Computed values

We ran HSE06 ΔSCF on r2SCAN+rVV10 geometries on an In atom (in C2H6In; bonded to 2 C, and to Br of the surface) of reacted InMe3 (split into C2H6BrIn (with Br from the slab, with no bond to the surface) and CH3 (on Si)) on Si(100)-(2×1), with one Br on each dimer atom (coverage 0.85 per nm²) (remark: its lab check passed, but had no case like this; its calibration, in a metal, may not carry over; other products may be lower) and found that its core-level In 3d5/2 binding energy (from the vacuum level of the adsorbate-free surface, calibrated to one measured line) is 449.91 eV. We ran r2SCAN ΔSCF on r2SCAN+rVV10 geometries on a surface In atom (bonded to 3 As, and to F of the adsorbate; 0.5 Å below the adsorbate-free surface's top heavy atom) beside reacted SF6 (split into F3S (with no bond to the surface), F (on In), F (on As) and F (on Ga)) on clean In$_{0.5}$Ga$_{0.5}$As(110) surface (θ = 0.69 nm⁻²) (remark: its lab check passed, but had no case like this; the alloy is an ordered stand-in; its calibration, in a metal, may not carry over; other products may be lower) and found that its core-level In 3d5/2 binding energy (from the vacuum level of the adsorbate-free surface, calibrated to one measured line) is 449.34 eV. We ran HSE06 ΔSCF on r2SCAN+rVV10 geometries on a surface In atom (bonded to 5 O; 3.8 Å below the adsorbate-free surface's top heavy atom) beside the adsorbed product of the step O-H* + O-AlMeCl* → (O)2AlCl* + CH4 (earlier: AlMe2Cl monomer binds at O-H and loses Me as CH4) on amorphous InGaZnO$_4$ with a surface OH density of 6.9 nm⁻² (θ = 0.86 nm⁻²) (remark: its lab check passed, but had no case like this; one small patch, and a learned potential made the glass; the surface is metastable, as it has a lower form; its calibration, in a metal, may not carry over; the product may have lower forms) and found that its core-level In 3d5/2 binding energy (from the vacuum level of the adsorbate-free surface, calibrated to one measured line) is 449.27 eV.